Ca3Al2Si3O12 (Ia-3d): theory against experiment

Lattice thermal conductivity at 300 K. Measurements give 5.644 W/(m K) (thermal conductivity, grossular). Calculations give 10.05 W/(m K) with Boltzmann equation in PET-MAD, on a structure that the potential relaxed and DFT didn't, by the Boltzmann equation in a learned potential.